Simulation summary

## orthorhombic Rb5Au3O2(100) (Pbam), 11.0 Å thick film
PET-MAD-S 1.6+D3(BJ) (machine-learned potential) results
surface energy γ: 0.4 J m⁻²

## tetragonal LaPtPdAl2(100) (P4/nmm), 8.7 Å thick film
HSE06 results
remark: doubtful: it includes the strain energy of another functional's geometry
surface energy γ: 1.3 J m⁻²

## ScPt5Zn4 (P4/mmm), (101) surface, 11.4 Å film
PBEsol results
surface energy γ: 1.9 J m⁻²

## SrIr2As2 (I4/mmm), (100) surface, 6.1 Å film
PET-OMat-S (machine-learned potential) results
surface energy γ: 0.9 J m⁻²